Calculated properties

At the PBE0-D3(BJ)//ωB97X-D3(BJ) level, the appearance of Cl⁺ from gaseous MoO2Cl2(AsH3) under electron impact (co-products: MoO2Cl(AsH3) + 2 e⁻) (remark: not checked against measurements) shows a thermochemical threshold Eth(0 K) of 16.35 eV. At the B2GP-PLYP-D3(BJ)//ωB97X-D3(BJ) level, the gas-phase ion-pair formation e⁻ + RhCp(C2Me2) → Rh(C2Me2)⁺ + Cp⁻ + e⁻ (C2Me2: 2-butyne) (remark: not checked against measurements; a ground state's spin is unsure) shows a thermochemical threshold Eth(0 K) of 9.46 eV. At the r2SCAN-D4//ωB97X-D3(BJ) level, dissociative electron attachment to gas-phase CI yielding I⁻ and C (remark: not checked against measurements) shows a thermochemical threshold Eth(0 K) of -0.12 eV. According to ωB97M-V//ωB97X-D3(BJ), the gas-phase dissociative ionization e⁻ + SbH2Me → SbHMe + H⁺ + 2 e⁻ (remark: not checked against measurements) has a thermochemical threshold Eth(0 K) of 16.23 eV. According to PBE0-D3(BJ)//ωB97X-D3(BJ), dissociative electron ionisation of isolated P(OH)3 (products: P(OH)2, OH⁺, 2 e⁻) (remark: not checked against measurements) has a thermochemical threshold Eth(0 K) of 17.28 eV. According to B2GP-PLYP-D3(BJ)//ωB97X-D3(BJ), the gas-phase dissociative ionization e⁻ + tmeda → (CH3)2NCH2CH2N(CH2)CH3⁺ + H + 2 e⁻ (parent molecule: tetramethylethylenediamine) (remark: this method's mean absolute error is over its lab check's limit) has a thermochemical threshold Eth(0 K) of 8.86 eV. At the B2GP-PLYP-D3(BJ)//ωB97X-D3(BJ) level, the gas-phase dissociative ionization e⁻ + GeF4(py) → GeF3(py) + F⁺ + 2 e⁻ (py: pyridine) (remark: not checked against measurements) shows a thermochemical threshold Eth(0 K) of 22.78 eV. At the r2SCAN-D4//ωB97X-D3(BJ) level, the gas-phase dissociative electron attachment e⁻ + Nb(NtBu)(NEt2) → Nb(NtBu)⁻ + NEt2 (remark: not checked against measurements; a ground state's spin is unsure) shows a thermochemical threshold Eth(0 K) of 2.47 eV. At the ωB97M-V//ωB97X-D3(BJ) level, dissociative electron attachment to gas-phase Ni(CO)2(PH3) producing Ni(CO)2⁻ and PH3 (remark: not checked against measurements; the double hybrid and the other functionals disagree) shows a thermochemical threshold Eth(0 K) of 0.62 eV. According to CCSD(T)//ωB97X-D3(BJ), the gas-phase dissociative ionization e⁻ + IrMe(CO) → Ir(CO) + CH3⁺ + 2 e⁻ (remark: not checked against measurements) has a thermochemical threshold Eth(0 K) of 12.20 eV. At the B2GP-PLYP-D3(BJ)//ωB97X-D3(BJ) level, the TaOCl + O⁻ channel of DEA to gaseous TaO2Cl (remark: not checked against measurements; a ground state's spin is unsure; lacks the spin-orbit correction) shows a thermochemical threshold Eth(0 K) of 5.74 eV. At the CCSD(T)//ωB97X-D3(BJ) level, the dissociative (e,2e) ionization of gas-phase Mg(OH) to Mg⁺ and neutral OH (remark: not checked against measurements) shows a thermochemical threshold Eth(0 K) of 10.74 eV. At the B2GP-PLYP-D3(BJ)//ωB97X-D3(BJ) level, the gas-phase dissociative ionization e⁻ + GeH2(py) → GeH(py)⁺ + H + 2 e⁻ (py: pyridine) (remark: not checked against measurements) shows a thermochemical threshold Eth(0 K) of 8.59 eV. At the PBE0-D3(BJ)//ωB97X-D3(BJ) level, the gas-phase dissociative ionization e⁻ + SiF2(OEt) → SiF(OEt)⁺ + F + 2 e⁻ (remark: not checked against measurements) shows a thermochemical threshold Eth(0 K) of 13.69 eV. At the r2SCAN-D4//ωB97X-D3(BJ) level, the SnH⁺ + F + 2e⁻ channel in electron ionization of gaseous SnHF (remark: not checked against measurements) shows a thermochemical threshold Eth(0 K) of 12.41 eV. According to r2SCAN-D4//ωB97X-D3(BJ), the AlCl⁻ + NH3⁺ ion-pair channel of gas-phase AlCl(NH3) under electron impact (remark: not checked against measurements) has a thermochemical threshold Eth(0 K) of 10.12 eV. According to ωB97M-V//ωB97X-D3(BJ), the gas-phase dissociative electron attachment e⁻ + TeCl(NCO) → TeCl + NCO⁻ (remark: not checked against measurements) has a thermochemical threshold Eth(0 K) of -1.06 eV. According to CCSD(T)//ωB97X-D3(BJ), the SbCl2(PH3)⁺ + Cl + 2e⁻ channel in electron ionization of gaseous SbCl3(PH3) (remark: not checked against measurements) has a thermochemical threshold Eth(0 K) of 10.16 eV. According to ωB97M-V//ωB97X-D3(BJ), the gas-phase ion-pair formation e⁻ + ZnCl(StBu) → Zn(StBu)⁺ + Cl⁻ + e⁻ (remark: not checked against measurements) has a thermochemical threshold Eth(0 K) of 8.44 eV. At the PBE0-D3(BJ)//ωB97X-D3(BJ) level, the gas-phase ion-pair formation e⁻ + GaMe2Et → GaMeEt⁺ + CH3⁻ + e⁻ (remark: not checked against measurements) shows a thermochemical threshold Eth(0 K) of 9.01 eV. At the r2SCAN-D4//ωB97X-D3(BJ) level, NH2⁻ formation from WF(NH2) by gas-phase DEA with loss of neutral WF (remark: not checked against measurements; a ground state's spin is unsure) shows a thermochemical threshold Eth(0 K) of 3.48 eV. At the r2SCAN-D4//ωB97X-D3(BJ) level, the gas-phase dissociative ionization e⁻ + BMe2(OSiH3) → BMe2⁺ + SiH3O + 2 e⁻ (remark: not checked against measurements) shows a thermochemical threshold Eth(0 K) of 12.19 eV. At the ωB97M-V//ωB97X-D3(BJ) level, the gas-phase dissociative ionization e⁻ + SnCl2(OiPr) → SnCl2 + OiPr⁺ (rearranged) + 2 e⁻ (remark: not checked against measurements) shows a thermochemical threshold Eth(0 K) of 6.95 eV. According to PBE0-D3(BJ)//ωB97X-D3(BJ), the gas-phase dissociative ionization e⁻ + NMe2Pr → CH2NMe2 + C2H5⁺ + 2 e⁻ (parent molecule: N,N-dimethylpropylamine) has a thermochemical threshold Eth(0 K) of 11.36 eV.